Computed values

NbW3S7Se (Pm, No. 6) (uniaxially strained by -2% along [100]) was studied in GFN1-xTB (tight binding), where its density of states within about 0.4 eV of the Fermi level equals 0.326 states/eV per atom, its energy relative to the unstrained cell equals 3.580 meV/atom and its uniaxial stress, positive in tension equals -3.485 GPa.
InVSe4 (P3m1, No. 156) (spin-unpolarized) was studied in PBE+D3(BJ) (remark: doubtful), where its density of states within about 0.4 eV of the Fermi level equals 0.738 states/eV per atom.
Within PBE, LiSr3IrO6 (R-3c, No. 167) (biaxial ε∥ = -0.5%, (0001) plane) is found to have a density of states within about 0.4 eV of the Fermi level of 0.368 states/eV per atom, a spin polarisation near the Fermi level of -58.12 % and a largest spin moment on one atom of 1.086 μB.
MnFeNiO4 (Imma, No. 74) (P = 2.5 GPa) was studied in PBEsol, where its density of states within about 0.4 eV of the Fermi level equals 0.361 states/eV per atom and its largest spin moment on one atom equals 3.374 μB.
GeSi8C3 (Cm) (-1% uniaxial strain along [001]) was studied in rev-vdW-DF2, where its density of states within about 0.4 eV of the Fermi level equals 0.096 states/eV per atom.
Within PBEsol, NaNb2O5 (Cmmm, No. 65) is found to have a density of states within about 0.4 eV of the Fermi level of 0.189 states/eV per atom and a highest zone-centre vibration of the computed cell of 701.0 cm⁻¹.
Within r2SCAN, Ta2V3Si (P63/mmc) (+3% biaxial strain in the (0001) plane) is found to have a density of states within about 0.4 eV of the Fermi level of 1.002 states/eV per atom, an energy relative to the unstrained cell of 20.63 meV/atom and a mean in-plane stress, positive in tension of 6.630 GPa.
Mo3TiS5Se3 (P3m1, No. 156) (lattice fixed to that of Hf3TiS5Se3) was studied in optB88-vdW, where its density of states within about 0.4 eV of the Fermi level equals 0.907 states/eV per atom.
WTiSi4 (Cmme, No. 67) was studied in PBEsol, where its density of states within about 0.4 eV of the Fermi level equals 0.332 states/eV per atom.
Within PBEsol, FePd (R-3m) (spins alternating (10-11) planes) is found to have a density of states within about 0.4 eV of the Fermi level of 1.205 states/eV per atom, a largest spin moment on one atom of 2.744 μB and an energy relative to the ferromagnetic start of 119.1 meV per Fe atom. Experiment gives FePd (CuAuI type, P4/mmm) an ordered moment of 2.85 μB (for Fe).
Within r2SCAN, HgSTe4 (Pmmn, No. 59) (P = 3 GPa) (remark: doubtful) is found to have a density of states within about 0.4 eV of the Fermi level of 0.413 states/eV per atom.
TiVSi4 (P2/c) (+2% uniaxial strain along [100]) was studied in LDA, where its density of states within about 0.4 eV of the Fermi level equals 0.382 states/eV per atom, its energy relative to the unstrained cell equals 3.777 meV/atom and its uniaxial stress, positive in tension equals 4.792 GPa.